a shorted capacitor of polar (Pca21) Hf0.5Zr0.5O2 (001) on Ti-ended TiN(111) and under W(110), 8 cation planes thick, ordered alloy, rock-salt TiN and bcc W strained to fit the film, abrupt single-domain model, polarization counted from cubic fluorite, polarized toward the top interface | RPBE on r2SCAN+rVV10 geometries (remark: not checked against measurements) | out-of-plane electric field in the film (negative if it opposes the polarization) 3.9 MV/cm
gas-phase IrBr(CO) fragmenting into Ir(CO) and atomic bromine | r2SCAN-D4//ωB97X-D3(BJ) (remark: not checked against measurements) | bond dissociation energy at 0 K 3.00 eV
gas-phase dissociative ionization e⁻ + Si(OH)(OEt) → Si(OEt) + OH⁺ + 2 e⁻ | CCSD(T)//ωB97X-D3(BJ) (remark: not checked against measurements) | thermochemical threshold energy at 0 K 18.26 eV
product complex (PC) for the ligand exchange Rh(CH2CHCH2)3(g) + Si2H6(g) → RhH(CH2CHCH2)2(g) + CH2CHCH2SiH2SiH3(g), in the singlet electronic state | r2SCAN-D4//ωB97X-D3(BJ) (remark: not checked against measurements) | enthalpy at 298 K relative to the separated reactants -21.7 kJ/mol
the reaction MoI3* → MoI2* + I* on Mo(321) | harmonic transition-state theory on rev-vdW-DF2 (remark: this method missed its lab check on barriers) | log10 of the backward rate constant in s⁻¹ (300 °C, per site at unit coverages) 9.9
AlN(0001) surface terminated by NH2 on three quarters of the top Al and by NH3 on the remaining quarter, reaction N-H* + MoF6 → N-MoF5* + HF, 1.00 nm² periodic slab model | r2SCAN+rVV10 (remark: other bonds change too; the polar slab has an unscreened field) | length of the new Mo-N bond in the product 1.79 Å
dissociative ionization of gas-phase IrCl2Br by electron impact to give IrClBr⁺ + Cl + 2e⁻ | PBE0-D3(BJ)//ωB97X-D3(BJ) (remark: not checked against measurements; a ground state's spin is unsure) | thermochemical threshold energy at 0 K 12.22 eV
hydroxylated m-ZrO2(-111) with 4.5 bridging OH/nm², reaction C2H3O2* + H2O → AcOH + OH* at a full inhibitor layer of acetic acid (bound by AcOH + OH* → C2H3O2* + H2O; 4.5 per nm²), 10 Pa gas pressure, 1.33 nm² cell | transition-state theory on optB88-vdW//r2SCAN+rVV10 (remark: r2SCAN+rVV10 missed its lab check on layers' densities and losses) | Arrhenius activation energy of desorption of the gaseous product (250 °C) 0.94 eV | log10 of the rate constant of desorption of the gaseous product in s⁻¹ (250 °C) 9.6